Simulation summary

At the rev-vdW-DF2 level, the reaction PH2* → PH* + H* on Si-terminated Mo5Si3(110) (remark: the barrier may be too low, as DFT didn't follow the whole path) shows a d(P–H) at the transition state for the bond being cleaved of 1.99 Å, a ν‡ (magnitude of the imaginary frequency, fixed slab) of 547 cm^-1, a transition-state net Bader charge of the adsorbate of -0.57 e and a ZPE difference between transition state and initial state of -0.12 eV.